Calculated properties

adsorbed CHNH on the Mo–Si-terminated t-MoSi2(110) surface (t = tetragonal)
functional: RPBE//rev-vdW-DF2
remark: the same calculation in rev-vdW-DF2 missed its lab check
formation energy taking CH4(g), NH3(g) and H2(g) as reference states: 1.30 eV

B-tantalum pentoxide, Ti_{i}
functional: G0W0 from r2SCAN + r2SCAN relaxation energies
remark: a lower state may be missing; less sure for a partly filled d or f shell; the host's gap is unsure; not converged with the cell's size; not checked against measurements
(4+/3+) transition level above the valence band: 3.52 eV

(001)-oriented polar orthorhombic Hf0.5Zr0.5O2 (space group Pca2_1) between short-circuited titanium-terminated TiN(111) electrodes, 8 cation planes thick, ordered alloy, rock-salt TiN strained to fit the film, abrupt single-domain model, polarization counted from cubic fluorite, polarized from bottom to top, with one O vacancy between cation planes 5 and 6 from the bottom, on a site that is fourfold in the bulk, one per 79 Å², neutral cell
functional: spin-polarized r2SCAN+rVV10 on geometries relaxed without spin
remark: not checked against measurements; the film became distorted at an interface
vacancy creation energy referred to O2 at 0 K, with no correction: 6.45 eV

reaction Rh(acac)(CO)2* → Rh(acac)(CO)* + CO* on Rh(111) precovered with 5.1 O per nm², 1.57 nm² cell, acac: acetylacetonate
functional: harmonic transition-state theory on r2SCAN+rVV10//rev-vdW-DF2
remark: the same calculation in rev-vdW-DF2 missed its lab check on clean surfaces' barriers; the slab's lower magnetic state isn't used; may be too fast, as any rise to the separated fragments isn't counted
log10 of the forward rate coefficient in s⁻¹ at 200 °C: 7.8
log10 of the forward rate coefficient in s⁻¹ at 300 °C: 8.7
log10 of the forward rate coefficient in s⁻¹ at 400 °C: 9.4
log10 of the reactive sticking probability at 300 °C, assuming no blocking by the layer: 0.0

acid dissociation [Mo(OH)(H2O)5]²⁺ ⇌ [Mo(OH)2(H2O)4]⁺ + H⁺ in water
functional: LC-ωPBE-D3(BJ)/SMD//B3LYP-D4 with no outer waters and a literature proton hydration energy
remark: the same calculation in ωB97M-V/SMD missed its lab check; the method's mean absolute error on like measurements is 4.1 log units
negative base-10 logarithm of the acid dissociation constant at 25 °C: 4.5

gas-phase dissociative ionization e⁻ + HfCl2(NMe2) → HfCl(NMe2)⁺ + Cl + 2 e⁻
functional: r2SCAN-D4//ωB97X-D3(BJ)
remark: not checked against measurements
0 K thermochemical threshold energy: 11.83 eV

gas-phase oxidative addition Ru(C2H5)Cp(CO) + CH4 → RuH(C2H5)(CH3)Cp(CO)
functional: ωB97X-D3(BJ)
entropy of the singlet transition state for step 2 of 2 relative to the separated reactants at 298 K and 1 bar: -142.8 J/(mol K)
zero-point energy contribution to the transition-state enthalpy relative to the separated reactants (singlet pathway, step 2 of 2): 3.9 kJ/mol

4-layer stack of BN in Ab Ba Ab Ba stacking, sites lettered from the bottom, anions in capitals
functional: LDA
remark: not checked against measurements
interlayer gap d between layers 1 and 2 from the bottom, measured between facing atomic planes: 3.247 angstrom
interlayer gap d between layers 2 and 3 from the bottom, measured between facing atomic planes: 3.246 angstrom
interlayer gap d between layers 3 and 4 from the bottom, measured between facing atomic planes: 3.247 angstrom

Si–C bond-breaking reaction of Si(OH)3-C(SiH3)3 (a cluster modeling SiC or SiCO) with F⁻ in water, 3 further explicit waters, etchant at 1 mol/L, associative path
functional: PBE0-D3(BJ)/SMD//B3LYP-D4
remark: this method missed its lab check
effective activation Gibbs energy at 25 °C (maximum rise above the lowest preceding minimum, reactants included): 78.0 kJ/mol
decadic logarithm of the Eyring–Polanyi rate per bond in s⁻¹ at 25 °C with etchant at 1 mol dm⁻³: -0.9

A-type lanthanum oxide, Sr_{La}
functional: DD-RSH-CAM
remark: r2SCAN misplaces the host's 4f levels; the host's gap may be too wide; this method missed its lab check
(2+/1+) double donor level above the valence band: 0.90 eV
(2+/1+) double donor level below the conduction band: 5.39 eV
(1+/1-) transition level above the valence band: 1.82 eV
(1+/1-) transition level below the conduction band: 4.46 eV

amorphous Si3N4 surface with 4.3 NH2 nm⁻² and 4.3 NH nm⁻², reaction [C2H3O2]* + Mo(C6H6)2 → [C2H3O2]Mo(C6H6)* + C6H6 at a full inhibitor layer of acetic acid (bound by AcOH + NH2* → C2H3O2* + NH3; 4.3 per nm²), 1.16 nm² cell, gas at 10 Pa
functional: transition-state theory on HSE06-D3(BJ)//r2SCAN+rVV10
remark: not checked against measurements; from a constrained structure, not a true saddle; its edge-sharing tetrahedra may be unusually reactive; one patch of a glass that a learned potential made; the slab has a lower form; the true top may be higher; with estimated vibrations
log10 of the forward rate constant from the adsorbed state (s⁻¹) at 250 °C: 4.2

subsurface interstitial P under the Al-terminated γ-TiAl(110) surface, indices of the four-atom cell, 1.5 P atoms/nm², most stable site up to 2.15 Å deep
functional: rev-vdW-DF2
maximum host-atom displacement: 0.69 angstrom
energy penalty for host lattice deformation: 2.06 eV

F + Pt system (two neutral atoms in free space), lowest electronic state found, head-on collision, by centre-of-mass energy
functional: scalar-relativistic ωB97M-V
remark: not checked against measurements; lacks spin-orbit coupling, which matters here
r_min at 1 eV: 1.468 angstrom
r_min at 3 eV: 1.415 angstrom
r_min at 10 eV: 1.301 angstrom
r_min at 30 eV: 1.141 angstrom
r_min at 100 eV: 0.921 angstrom
r_min at 300 eV: 0.711 angstrom

monoclinic hafnium oxide (P21/c), C_{O}–H_{i} pair, charge +1, at a 3-fold site of O, C1 symmetry, atom: the defect's H, with 1 C and 1 Hf as neighbours
functional: r2SCAN
C-H-Hf angle: 103 degrees

H2O adsorbed on germanium (100)-(2×1) terminated with one Cl per dimer atom, coverage 0.78 per nm², intact
functional: r2SCAN+rVV10
deformation energy of the surface: 0.05 eV
adsorbate contribution to the deformation energy: 0.01 eV
interaction term of the adsorption energy, with adsorbate and surface in their deformed geometries: -0.64 eV
nonlocal dispersion contribution to the adsorption energy: -0.16 eV
ΔE_ZPE on adsorption: 0.07 eV
ω_max of the adsorbate (harmonic): 3730 1/cm

Na + Te system (two neutral atoms in free space), lowest electronic state found, classical scattering by the repulsive part of the potential, by centre-of-mass energy
functional: scalar-relativistic MP2
remark: not checked against measurements; the basis may hold a barely bound electron too tightly
momentum-transfer cross section at 3000 eV: 0.515 Å²

monoclinic HfO2(010) between TiN(001) electrodes with 3.7 more O per nm², O atom (bonded to 1 H at 0.97 Å, 1 Ti at 2.05 Å and 1 Hf at 2.06 Å; bonded to the added H; 2.0 Å into the monoclinic HfO2(010) from the electrode's outer plane) at interstitial H (2.2 Å into the monoclinic HfO2(010) from the electrode's outer plane) in a stack
functional: LAK ΔSCF on r2SCAN geometries
remark: atoms' shifts narrowly missed their lab check; one small model of the interface
ΔE_B(O 1s) relative to the same atom in the defect-free system: 2.15 eV

S at the coincidence interface of Mo(110) with β-Si3N4(0001), one solute atom per 1.05 nm², matched at 15:2 surface cells, rotated by 19.5°, Si3N4 strained by 3.6% and 1.5%
functional: r2SCAN
remark: this method missed its lab check; an idealized interface, with no sites tried inside the Si3N4; the fracture surfaces are metastable
effect of solute on work of separation, per solute atom, Rice-Wang (positive = cohesion-enhancing, negative = embrittling), Mo-side fracture surface carrying the solute: -2.10 eV
Δ(2γ_int), solute on the Mo fracture surface: -0.32 J/m2

Ba-doped orthorhombic Pbcn HfO2 with 3.12% of cation sites doped and charge-compensating O vacancies on 1.56% of O sites, clamped to the polar phase's (001) plane at +1% biaxial strain, in its own lowest orientation, one quasi-random Hf31BaO63 cell
functional: HSE06 on r2SCAN+rVV10 geometries
remark: not checked against measurements
shift of the highest occupied level from its position in the polar Pca2_1 film, using anion alignment: -0.24 eV
conduction-band-minimum shift from the polar Pca21 film's value, anion-aligned: -0.20 eV

amorphous SiO2 slab bearing 4.1 OH per square nanometer of surface, band of the C-C stretch of CH bonded to two C and Hf (mixed with the skeletal bend at Hf bonded to five C, N and two O; the lower in wavenumber of 2 such; one mode per cell) at the reacting site after the step O-H* + O-Hf(C5H5)(NMe2)2* → (O)2Hf(C5H5)(NMe2)* + HNMe2 (earlier: HfCp(NMe2)3 binds at O-H and loses NMe2 as HNMe2), 1.5 nm² cell
functional: PBEsol
remark: such values missed their lab check in r2SCAN+rVV10; one small patch, and a learned potential made the glass; the product may have lower forms
harmonic vibrational wavenumber ν̃: 1134 1/cm

LuGe2 (Cmcm), r2SCAN structure, axes c < a < b
functional: r2SCAN
ρλ along the a axis at constant λ: 12.2 ×10⁻¹⁶ Ω m²
product of bulk resistivity and electron mean free path for current along b, with constant mean free path: 22.9 ×10⁻¹⁶ Ω m²
(ρ₀λ)_c, constant mean free path: 9.45 ×10⁻¹⁶ Ω m²
ratio λ/⟨σ⟩ of mean free path to direction-averaged conductivity (constant λ): 13.0 ×10⁻¹⁶ Ω m²

(001)-oriented polar orthorhombic Hf0.5Zr0.5O2 (space group Pca2_1) between short-circuited tantalum-terminated TaN(111) electrodes, 8 cation planes thick, ordered alloy, rock-salt TaN strained to fit the film, abrupt single-domain model, polarization counted from cubic fluorite
functional: r2SCAN+rVV10
remark: the same calculation in HSE06 missed its lab check; an electrode reconstructed
electron Schottky barrier height with polarization pointing away from the interface: 1.08 eV
Φ_n (P pointing toward the interface): 1.73 eV
hole Schottky barrier height with polarization pointing away from the interface: 3.55 eV
Φ_p (P pointing toward the interface): 2.90 eV

amorphous 5:1:6 indium-gallium-zinc oxide, In atom (neighbours O at 2.06, 2.09, 2.15, 2.17 and 2.19 Å; nearest metal Zn at 2.98 Å; 2.52 Å from the defect) at interstitial H (charge +1; as a hydroxyl; nearest metals In at 2.5 Å, In at 2.7 Å, In at 2.7 Å, Zn at 2.8 Å and Zn at 3.0 Å)
functional: LAK on r2SCAN geometries
remark: such values missed their lab check, which had only other elements; a learned potential made the glass
¹¹⁵In quadrupole coupling C_Q (eQV_zz/h): 276 MHz
EFG asymmetry parameter η: 0.28

a-GaZnO (Ga:Zn = 2:1), O atom (bonded to 3 Ga; 3.96 Å from the defect) at an O vacancy holding one H (charge -1; as H on metal; the missing O was bonded to 3 Ga; nearest metals Ga at 1.9 Å, Ga at 1.9 Å, Ga at 2.3 Å, Zn at 3.2 Å and Ga at 3.3 Å)
functional: r2SCAN
remark: such values missed their lab check; a learned potential made the glass; metals trap two of the electrons, and in HSE06 such forms are almost never as stable as charge +1
¹⁷O C_Q: 5.85 MHz
EFG asymmetry parameter η: 0.28